DFT results

| Formula | Space group | Theory | Resistivity at 300 K [μΩ cm] |
|---|---|---|---|
| Pd5MgSe | P4/mmm, No. 123 | GGA-PBEsol | 23.7 |
| RuZr6Te2 | P-62m, No. 189 | GGA-PBEsol | 55.3 |